formula  symmetry  theory  calculated band-gap energy [eV]
rhombohedral Al1 Li1 O6 Ti2  R3  hybrid DFT (HSE06)  5.1
orthorhombic Bi1 I1 O2 Sr1  Cmcm  hybrid DFT (HSE06)  3.8